We ran r2SCAN meta-GGA on the Si→B substitution at the coincident-site-lattice interface of C54 TiSi₂(001) and TaN(0001) (WC type, Ta-terminated) (one solute atom per 1.38 nm², matched at 7:19 surface cells, rotated by 4.2°, TaN strained by -1.2% and -1.8%, with a the shortest axis and c the longest) (remark: this method missed its lab check; an idealized interface, with no sites tried inside the TaN; the host has moments that may be an artifact; the conductor would break within itself first) and found that its ΔW_sep per solute atom (Rice-Wang), solute on the TaN fracture surface, negative for embrittlement is 0.10 eV and its ΔW_sep (solute on the TaN fracture surface) is 0.01 J m⁻². When zinc blende Al0.75Sc0.25N with Ti on 8.33% of the cation sites and C on 8.33% of the anion sites (stress-free, one quasi-random Al32Sc12Ti4C4N44 cell) is calculated with DFT-LDA (remark: the same calculation in HSE06 missed its lab check), the computed band-gap energy (counting any defect levels) is 2.0 eV. We ran ωB97M-V//r²SCAN+rVV10 on SF₆ adsorbed on GaN(0001) with OH on 3/4 of the top Ga atoms and H₂O on the remaining 1/4 (undissociated, 0.95 molecules/nm²) (remark: not checked against measurements; the slab has an unscreened polarization field; the surface is metastable, as it has a lower form) and found that its ΔE_ads (negative means binding) is -0.22 eV. When hexagonal ZnO [P6₃mc, No. 186] (wurtzite-type, shear along [11̄00] on (0001) superimposed on a constant 8 GPa hydrostatic pressure, other stresses relaxed, stress and strain excluding the hydrostatic preload) is calculated with r2SCAN meta-GGA, the Zn-O bond length (most elongated bond of this type) under a shear strain of 0% is 1.942 Å, the Zn-O bond length (most elongated bond of this type) under a shear strain of 1.4% is 1.942 Å, the Zn-O bond length (most elongated bond of this type) under a shear strain of 3.5% is 1.944 Å, the Zn-O bond length (most elongated bond of this type) under a shear strain of 7% is 1.947 Å, the Zn-O bond length (most elongated bond of this type) under a shear strain of 10.5% is 1.951 Å and the Zn-O bond length (most elongated bond of this type) under a shear strain of 14% is 1.957 Å.